compound & symmetry & system & functional & remark & A_iso(⁸⁹Y) [MHz] & Y-89 axial HFCC b (A∥ = a_iso + 2b) [MHz] \\
\hline
cubic yttrium(III) oxide & No. 206 & complex of a N-for-O substitution and a Ca-for-Y substitution, charge +1, spin 1/2, on the Y site with 6 O at a mean 2.28 Å, about C1 symmetry, nucleus: Y with 5 O at 2.21 to 2.33 Å and 1 N at 2.61 Å, 2.61 Å from the atom with the most spin & PBEsol on HSE06 geometries & the isotropic part lacks core polarization & -8.94 & -2.34 \\
hafnium zirconate & No. 7 & complex of a H interstitial defect and an Y-for-Zr substitution, polar orthorhombic phase, Hf and Zr in alternate (001) planes, charge +1, spin 1/2, about C1 symmetry, nucleus: Y with 8 O at 2.14 to 3.02 Å and 1 H at 2.74 Å, part of the defect, 2.4 Å from the atom with the most spin & DD-PBE0 on HSE06 geometries & a lower, rearranged state exists; the isotropic part lacks core polarization & 0.96 & -0.56 \\
monoclinic hafnium dioxide & - & complex of an Y-for-Hf substitution and a Sn-for-Hf substitution, charge +1, spin 1, about C1 symmetry, nucleus: Y with 7 O at 2.20 to 2.38 Å, part of the defect, 2.25 Å from the atom with the most spin & r2SCAN on HSE06 geometries & the isotropic part lacks core polarization & -3.31 & -1.54 \\